Simulation summary

Calculations on KCaICl4 (space group Imma) with HSEsol yield a computed minimum direct band gap of 3.69 eV and a theoretical density of 2.56 g cm⁻³.
With HSE06, we obtain for MgNb$_2$O$_4$ (space group Pmma) a computed minimum direct band gap of 2.13 eV and a computed electronic band gap E$_g$ with SOC included of 2.00 eV.